Simulation summary

- amorphous InGaZnO4, O atom (bonded to 2 In, 1 Ga and 1 Zn; 2.89 Å from the defect) at an O vacancy holding one H (charge -1; as H on metal; the missing O was bonded to 2 Ga and 1 Zn; nearest metals Ga at 1.6 Å, Zn at 1.6 Å, Ga at 1.9 Å, Zn at 3.6 Å and Ga at 3.8 Å): r2SCAN meta-GGA (remark: not checked against measurements; a learned potential made the glass; metals trap two of the electrons, and in HSE06 such forms are almost never as stable as charge +1; includes a lasting rearrangement of the glass; without the cell's charged background, about 0.2 eV higher per unit of positive charge; with the core hole its sign may differ) initial-state O 1s core-level binding energy shift relative to the O average in the defect-free film 0.05 eV, initial-state O 1s core-level binding energy shift relative to the same atom in the defect-free structure -0.19 eV